First-principles data

Crystal  Space group  Case  Method  Remark  Result
rhombohedral Bi2CdK2Rb2  #166  Tl_Cd, 1/4 substitution  hybrid DFT (HSE06)  -  theoretical largest E_g near the Fermi energy 0.509 eV; theoretical E_LUMO − E_HOMO 0.000 eV
trigonal PRhTa  #157  Rh_P^0 (9-fold site), relative to the pure elements, supercell of 27 atoms  DFT-PBEsol  -  E_form 2.0 eV
V4C3  R-3m  (10-11) surface, 5.0 Å film  r2SCAN+D3(BJ)-ATM  -  specific surface energy 3.9 J/m^2
TiZn3  -  (0001)-cut slab, t ≈ 8 Å, outermost Zn atoms replaced with Pt  hybrid DFT (HSE06)  -  theoretical bandgap 0.0 eV
monoclinic BrNaO2  #14  -  hybrid DFT (HSE06)  -  shortest interatomic distance d_min 1.713 Å
cubic molybdenum dioxide (311) surface  #225  8.9-Å-thick slab  HISS  doubtful: it includes the strain energy of another functional's geometry  specific surface energy 2.4 J/m^2
hexagonal Al3As2Sb (10-10) surface  #186  10.7-Å-thick slab  WC  -  VBM depth below vacuum 4.8 eV
HfPd3  -  (0001)-cut slab, t ≈ 12 Å, outermost Pd atoms replaced with Pt  DFT-PBEsol  -  theoretical bandgap 0.0 eV